Relaxed structures from a DFT study of the gas-phase oxidative addition Ru(PhEt) + CH4 → RuH(PhEt)(CH3); PhEt: ethylbenzene

They can include metastable forms and fragments. Learned potentials proposed many of the starting structures.

A free molecule (9 C, 14 H and 1 Ru atoms, singlet), relaxed in ωB97X-D3(BJ):
24
pbc="F F F"
Ru 1.205 0.041 -0.507
C 1.865 -0.064 1.432
H 2.864 0.413 1.265
H 1.318 0.56 2.16
H 2.065 -1.045 1.884
C -1.487 -1.547 1.53
H -0.431 -1.847 1.602
H -1.985 -2.209 0.805
H -1.967 -1.714 2.506
C -1.595 -0.076 1.132
H -2.656 0.199 0.987
H -1.223 0.553 1.955
C -0.84 0.312 -0.12
C -0.338 1.65 -0.262
H -0.456 2.362 0.557
C 0.437 1.982 -1.38
H 0.934 2.954 -1.425
C 0.643 1.04 -2.444
H 1.288 1.307 -3.284
C 0.043 -0.227 -2.393
H 0.209 -0.952 -3.191
C -0.657 -0.608 -1.208
H -1.023 -1.63 -1.112
H 1.787 -1.454 -0.488
